Calculated properties

## LiYAuTl [F-43m]
vdW-DF results
average volume per atom: 21.5 Å3/atom

## rhombohedral Ti3S [R-3c, #167]
SevenNet-0 (machine-learned potential) results
remark: doubtful: it relaxed to a cell whose proportions differ from the given one's by over 8%
average volume per atom: 16.7 Å3/atom

## MgZn4Te2Se3 [P1]
GGA-PBEsol results
average volume per atom: 25.3 Å3/atom

## tetragonal VFe2ZnN [P4/mmm, #123]
MACE-MPA-0 (machine-learned potential) results
remark: not the ground state
average volume per atom: 11.2 Å3/atom

## CdZn2HgSe3Te [Cm]
PET-OMAD-S (machine-learned potential) results
average volume per atom: 26.7 Å3/atom

## tetragonal Ta8Co3Si [P422, #89]
SevenNet-l3i5 (machine-learned potential) results
average volume per atom: 15.8 Å3/atom

## rhombohedral Pb2HgSnSe4 [R-3m, #166]
r²SCAN+rVV10 results
average volume per atom: 26.9 Å3/atom

## orthorhombic hafnium diselenide [Pnma, #62]
HISS results
average volume per atom: 20.7 Å3/atom

## monoclinic CsBe2Cl5 [C2, #5]
HSE results
average volume per atom: 27.0 Å3/atom

## trigonal W3Cu2Al3 [P3m1, #156]
GGA-PBEsol results
average volume per atom: 15.4 Å3/atom

## tetragonal CdSiN2 [I-42d, #122], at 20 GPa
r²SCAN results
average volume per atom: 10.8 Å3/atom

## tetragonal YHfAl [P4/nmm, #129]
r²SCAN+SOC results
average volume per atom: 24.6 Å3/atom